Computed values

When an isolated pair of neutral Ba and Ta atoms (lowest electronic state found, relative to the separate atoms) is calculated with scalar-relativistic ωB97M-V (remark: not checked against measurements), the interaction potential at an internuclear distance of 0.9 Å is 492.5 eV, the interaction potential at an internuclear distance of 1 Å is 314.7 eV and the interaction potential at an internuclear distance of 1.1 Å is 204.2 eV. When an O atom (bonded to 1 In, 1 Ga and 1 Zn; 2.85 Å from the defect) at interstitial H (charge +1; as a hydroxyl; nearest metals Zn at 2.6 Å, In at 2.6 Å, In at 2.7 Å, Zn at 2.9 Å and Zn at 3.1 Å) in low-density amorphous structure of InGaZnO4 at 5.24 grams per cubic centimetre is calculated with LAK on r2SCAN geometries (remark: such values missed their lab check; a learned potential made the glass), the ¹⁷O C_Q is 4.54 MHz. When an isolated pair of neutral Nb and Cd atoms (lowest electronic state found, relative to the separate atoms) is calculated with scalar-relativistic CCSD(T) (remark: not checked against measurements), the interaction potential at an internuclear distance of 1.6 Å is 19.69 eV, the interaction potential at an internuclear distance of 1.8 Å is 9.098 eV, the interaction potential at an internuclear distance of 2 Å is 3.933 eV, the interaction potential at an internuclear distance of 2.2 Å is 1.467 eV, the interaction potential at an internuclear distance of 2.6 Å is -0.163 eV and the interaction potential at an internuclear distance of 2.8 Å is -0.365 eV. When RuO4 adsorbed on a full inhibitor layer of CF3COOH (bound by CF3COOH + OH* → C2O2F3* + H2O; 3.4 per nm²), less one molecule per cell, on a-SiO2 slab with 4.1 surface OH per nm² (A = 1.45 nm², P = 10 Pa) is calculated with transition-state theory on r2SCAN+rVV10 (remark: not checked against measurements; one patch of a glass that a learned potential made; the slab has a lower form; with estimated vibrations), the log10 of the equilibrium fractional coverage by the intact molecule at 250 °C, ignoring reactions is -7.1. We ran detailed balance with unit sticking on RPBE//rev-vdW-DF2 on TiI4 adsorbed on Si/Ti-terminated C54-TiSi2(131) (axes a < b < c) (remark: the same calculation in rev-vdW-DF2 missed its lab check on binding energies; some starts fell apart, so it may be short-lived) and found that its lg(k_des/s⁻¹) at T = 200 °C is -2.4, its lg(k_des/s⁻¹) at T = 300 °C is 1.1 and its lg(k_des/s⁻¹) at T = 400 °C is 3.5. We ran RPBE//PBE0-D3(BJ) on the gas-phase reaction Ta(CH3O)5 → TaO(CH3O)4 + CH3 (remark: not checked against measurements) and found that its ΔH_298K of reaction is 306.5 kJ/mol. We ran HSE06-D3(BJ)//r2SCAN+rVV10 on the etch step (*Si)3SiCl + H2O(g) → (*Si)2SiCl(OH) + *SiH (H2O breaking the Si-Si back bond) on H/Si(111) at a coverage of one H on every top-layer Si atom (1.15 nm² slab model) (remark: its k-points omit Γ, so the gap may be too wide) and found that its calculated band gap of the thin slab before the reaction step, including surface states is 1.85 eV, its highest occupied level of the slab relative to the vacuum level before reaction is -5.50 eV, its pre-reaction lowest unoccupied energy level of the slab with respect to vacuum is -3.65 eV, its calculated gap between the highest occupied and lowest unoccupied levels of the thin slab at the TS, including surface states is 1.77 eV and its calculated HOMO–LUMO gap of the thin slab with the reaction products adsorbed, including surface states is 1.91 eV. When SiH2CH2CHCH2* decomposition to CH2CHCH2* + SiH2* on an Si-terminated IrSi(011) slab with axes labelled so that b < a < c is calculated with harmonic transition-state theory on optB88-vdW//rev-vdW-DF2 (remark: the same calculation in rev-vdW-DF2 missed its lab check on barriers), the log10 of the rate constant of the forward reaction in s⁻¹ at 200 °C is 8.2, the log10 of the rate constant of the forward reaction in s⁻¹ at 300 °C is 9.3, the log10 of the rate constant of the forward reaction in s⁻¹ at 400 °C is 10.1 and the lg(k_rev/s⁻¹) at 300 °C, site-normalised, unit coverages is 7.3. We ran CCSD(T) with measured sublimation enthalpies on the reaction Ru(CH2CHCH2)2(cod)(g) + 28 O3(g) → Ru(s) + 14 CO2(g) + 11 H2(g) + 28 O2(g) (cod: 1,5-cyclooctadiene) and found that its ΔH(298 K) of reaction is -100.94 eV. When the 2nd TS for Si-N cleavage with HF2⁻(aq) as the etching species and the Si(OH)3-NHSi(CH3)3 cluster standing in for SiCN (3 further explicit waters, etchant at 1 mol/L, associative path; at this point: Si-N breaks) is calculated with B3LYP-D4/C-PCM, the silicon–nitrogen separation along the bond to the leaving group is 2.356 Å and the magnitude of the imaginary frequency ν‡ is 134 cm^-1. When Si (Fd-3m) with Bi on 1.56% of the Si sites (7.7×10²⁰ cm⁻³) (periodic array of neutral dopants, at the undoped r2SCAN lattice, no spin-orbit coupling) is calculated with LAK on r2SCAN geometries (remark: the same calculation in HSE06 missed its lab check), the calculated Δ(E_C − E_V) of the pristine host with the same density n of jellium-compensated electrons is -0.004 eV, the optical mass m_opt with the donors replaced by host atoms and jellium at the same free-electron count is 0.375 m0 and the unscreened plasma frequency of the undoped host with the same number of electrons in a jellium background is 1.69 eV. We ran r²SCAN on an O atom (bonded to 1 In and 2 Ga; 3.46 Å from the defect) at an O vacancy (charge 0; the missing O was bonded to 3 In and 1 Ga; nearest metals In at 1.8 Å, Ga at 1.9 Å, In at 2.6 Å, In at 3.4 Å and In at 3.6 Å) in amorphous In-Ga-Zn oxide (In:Ga:Zn = 2:1:1) (remark: such values missed their lab check; a learned potential made the glass) and found that its ¹⁷O C_Q is 5.76 MHz and its η (EFG) is 0.31. We ran harmonic transition-state theory on r2SCAN+rVV10//rev-vdW-DF2 on the elementary step cyclo[CH(SiH2)CHCHCHCH]* ⟶ cyclo[CH(SiH)CHCHCHCH]* + H* on the Ni-terminated (100) facet of δ-Ni2Si in the cell setting b < a < c (remark: the same calculation in rev-vdW-DF2 missed its lab check on barriers) and found that its log10 of the rate constant of the forward reaction in s⁻¹ at 200 °C is 11.4, its log10 of the rate constant of the forward reaction in s⁻¹ at 300 °C is 11.8, its log10 of the rate constant of the forward reaction in s⁻¹ at 400 °C is 12.1 and its lg(k_rev/s⁻¹) at 300 °C, site-normalised, unit coverages is 11.7. We ran LAK on r2SCAN geometries on an O atom (bonded to 3 In at 2.07 to 2.26 Å) in amorphous mixed oxide of indium, gallium and zinc in the atomic proportions 10:1:1 (defect-free quenched configuration #1) (remark: such values missed their lab check; a learned potential made the glass) and found that its ¹⁷O C_Q is 2.27 MHz. When V_OH defect (one H inside an O vacancy) in a-In-Ga-Zn-O with In:Ga:Zn = 4:1:1 is calculated with HSE06 (relaxed in HSE06) (remark: a learned potential made the glass; not checked against measurements; in r2SCAN it would probably ionise first at some sites), the σ over sites of the lowest single-hop barrier for metal-bonded H to hydroxyl, charge +1 is 0.27 eV and the SD over sites of the lowest one-hop barrier, H moving among the metal atoms, q = +1 is 0.71 eV. When the sodium–scandium neutral-atom pair in isolation (lowest electronic state identified) is calculated with scalar-relativistic r2SCAN, the energy spacing of the two most stable electronic configurations identified at an interatomic distance of 0.9 Å is 0.71 eV, the energy spacing of the two most stable electronic configurations identified at an interatomic distance of 1 Å is 0.73 eV, the energy spacing of the two most stable electronic configurations identified at an interatomic distance of 1.1 Å is 0.58 eV, the energy spacing of the two most stable electronic configurations identified at an interatomic distance of 1.2 Å is 0.21 eV, the energy spacing of the two most stable electronic configurations identified at an interatomic distance of 1.3 Å is 0.01 eV and the energy spacing of the two most stable electronic configurations identified at an interatomic distance of 1.4 Å is 0.09 eV. When an added Rh atom in a-SiCN:H (H content 39 at.%) (q = +3, midgap Fermi level, mean over the most stable site in each supercell) is calculated with r2SCAN+rVV10 on r2SCAN geometries (remark: not checked against measurements; the glass is a bond-switching model), the E_sol (ref. bulk Rh) is 7.08 eV and the solution energy relative to an isolated Rh atom is 1.29 eV. When Pt_Mo defect in a free-standing 2H-MoS2 monolayer is calculated with HSE (remark: such sites, shapes and spins missed their lab check), the nearest-neighbor Pt–S distance in charge state 0 is 2.31 Å, the net Bader charge of Pt in the 0 charge state is 0.23 e, the total magnetic moment (spin only) in charge state -1 is 1 μB, the nearest-neighbor Pt–S distance in charge state -1 is 2.31 Å, the net Bader charge of Pt in the -1 charge state is 0.24 e and the total magnetic moment (spin only) in charge state -2 is 0.0 μB. We ran r²SCAN on Mo_{i} in cubic dysprosium sesquioxide and found that its Bader charge of the Mo atom in charge state +6 is 2.76 e, its Bader charge of the Mo atom in charge state +5 is 2.46 e, its Bader charge of the Mo atom in charge state +4 is 2.12 e, its Bader charge of the Mo atom in charge state +3 is 1.73 e, its Bader charge of the Mo atom in charge state +2 is 1.33 e and its Bader charge of the Mo atom in charge state +1 is 0.95 e. When Pt(111) slab, initially bare, with H surface coverage of 11.2 atoms per square nanometre (A = 0.80 nm² per surface cell) is calculated with r2SCAN+rVV10 (remark: r2SCAN+rVV10's magnetism here may be an artefact), the mean QTAIM (Bader) atomic charge in the starting surface, surface Pt subsequently bonded to 1 added H is -0.05 e, the post-modification mean Bader charge of surface Pt bound to 1 added H is 0.00 e, the pre-modification average Pt–Pt back-bond distance (bonds that remain unbroken) at surface Pt sites that bind 1 added H is 2.782 Å and the post-modification average Pt–Pt back-bond distance (unbroken bonds) at surface Pt sites with 1 added H is 2.784 Å. We ran HSE06-D3(BJ)//r2SCAN+rVV10 on the reaction BH* → B* + H* (decomposition of an adsorbed fragment; the group's H moves to a surface Ge atom that is three or more bonds from its site) bridging neighbouring atoms of two dimers in one row (Ge and Ge) on otherwise clean Si(001)-(2×1) with a Ge top layer (lateral cell area of 2.36 nm²) (remark: r2SCAN+rVV10 missed its lab check on barriers; a lower path may exist; a spin crossing wasn't calculated; a state with two lone dangling bonds may have a lower, spin-polarized form; its electronic state is in doubt; the reference surface relaxed to a lower form; the surface rearranged as it relaxed) and found that its reverse barrier is 1.41 eV. We ran CCSD(T)//ωB97X-D3(BJ) on the WS⁺ + F + 2e⁻ channel in electron ionization of gaseous WSF (remark: not checked against measurements) and found that its 0 K thermochemical limit for the reaction is 13.43 eV. We ran r2SCAN+rVV10//rev-vdW-DF2 on OH adlayer on Si-terminated Mo5Si3(110) (lateral cell area: 1.01 nm²) (remark: not checked against measurements; at best metastable in rev-vdW-DF2) and found that its E_f per adsorbate at 15.9 nm⁻² (average, referenced to H2O(g) and H2(g)) is -0.79 eV. We ran LAK on r2SCAN geometries on an O atom (bonded to 3 Ga; 2.95 Å from the defect) at an O vacancy holding one H (charge -1; as H on metal; the missing O was bonded to 3 Ga; nearest metals Ga at 1.5 Å, Ga at 1.7 Å, Ga at 2.1 Å, Ga at 3.2 Å and Ga at 3.4 Å) in amorphous gallium zinc oxide with an atomic Ga:Zn ratio of 5:1 (remark: such values missed their lab check; a learned potential made the glass; metals trap two of the electrons, and in HSE06 such forms are almost never as stable as charge +1) and found that its ¹⁷O C_Q is 5.89 MHz.